{"formula": "Ni4Ga5Sb", "sg": "P3m1", "xc": "r²SCAN", "magnetization M [μ_B/atom]": 0.00}
{"formula": "β-hafnium nitride bromide", "xc": "r2SCAN+D4", "magnetization M [μ_B/atom]": 0.00}
{"formula": "KMg2Pt", "sg": "Cmcm", "xc": "r2SCAN+rVV10", "magnetization M [μ_B/atom]": 0.00}
{"formula": "BaIr3P2", "sg": "P6/mmm", "xc": "r²SCAN", "magnetization M [μ_B/atom]": 0.00}
{"formula": "Lu3NiGa", "sg": "C2/m", "xc": "r²SCAN", "magnetization M [μ_B/atom]": 0.14}
{"formula": "příbramite (CuSbSe2)", "sg": "Pnma", "xc": "r2SCAN+rVV10", "magnetization M [μ_B/atom]": 0.00}
{"formula": "LaThMg4", "sg": "F-43m", "xc": "r²SCAN", "magnetization M [μ_B/atom]": 0.00}
{"formula": "TlCaI3", "sg": "C2/m", "xc": "r²SCAN", "magnetization M [μ_B/atom]": 0.00}
{"formula": "LaAgO2", "sg": "R-3m", "xc": "BEEF-vdW", "magnetization M [μ_B/atom]": 0.00}
{"formula": "Pt3Ga2Ge5", "sg": "I4/mmm", "xc": "r²SCAN", "magnetization M [μ_B/atom]": 0.00}
{"formula": "TmRhSb", "sg": "Pnma", "xc": "PBEsol", "remark": "4f moments left out", "magnetization M [μ_B/atom]": 0.00}
{"formula": "Y3Rh2ZnSn3", "sg": "P-62m", "xc": "r²SCAN", "magnetization M [μ_B/atom]": 0.00}
{"formula": "B2 ZrIr", "xc": "PBE", "magnetization M [μ_B/atom]": 0.00}
{"formula": "ThIr3B2", "sg": "P6/mmm", "xc": "LDA", "magnetization M [μ_B/atom]": 0.00}
{"formula": "ScNi4Cu", "sg": "P-6m2", "xc": "r²SCAN", "magnetization M [μ_B/atom]": 0.20}
{"formula": "copper aluminum disulfide (CuAlS2)", "sg": "P-4m2", "xc": "HSE06+D3", "magnetization M [μ_B/atom]": 0.00}
{"formula": "TlGaF6", "sg": "R-3", "xc": "r2SCAN+rVV10", "magnetization M [μ_B/atom]": 0.00}
{"formula": "iron(III) bromide (FeBr3)", "sg": "R-3", "xc": "r2SCAN+rVV10", "magnetization M [μ_B/atom]": 0.00}
{"formula": "BiSb3Se6", "sg": "Pmc21", "xc": "r2SCAN+rVV10", "magnetization M [μ_B/atom]": 0.00}
{"formula": "SiO2", "sg": "C2/m", "xc": "r2SCAN+rVV10", "magnetization M [μ_B/atom]": 0.00}
{"formula": "YTaON2", "sg": "Cmcm", "xc": "r²SCAN", "magnetization M [μ_B/atom]": 0.00}
{"formula": "TlSbO2", "sg": "P2/c", "xc": "r2SCAN+rVV10", "magnetization M [μ_B/atom]": 0.00}
{"formula": "ReAl", "sg": "P4/nmm", "xc": "PBE", "magnetization M [μ_B/atom]": 0.00}
{"formula": "K2Ca(CN2)2", "sg": "P-4", "xc": "HSE06", "magnetization M [μ_B/atom]": 0.00}
{"formula": "Sc6F11", "sg": "R-3m", "xc": "r2SCAN+rVV10", "magnetization M [μ_B/atom]": 0.29}
{"formula": "stannite Cu2HgGeS4", "sg": "I-42m", "xc": "r²SCAN", "magnetization M [μ_B/atom]": 0.00}
{"formula": "HfMoB4", "sg": "Immm", "xc": "r²SCAN", "magnetization M [μ_B/atom]": 0.00}
{"formula": "RuRh2Ge2", "sg": "P-3m1", "xc": "r²SCAN", "magnetization M [μ_B/atom]": 0.00}
{"formula": "Ba2HfSiO6", "sg": "Fm-3m", "xc": "r²SCAN", "magnetization M [μ_B/atom]": 0.00}
{"formula": "TiW2Cu", "sg": "P4/nmm", "xc": "r²SCAN", "magnetization M [μ_B/atom]": 0.00}
{"formula": "Pd11Tl5", "sg": "P4/mmm", "xc": "r²SCAN", "magnetization M [μ_B/atom]": 0.00}
{"formula": "B2 YMg", "xc": "r²SCAN", "magnetization M [μ_B/atom]": 0.00}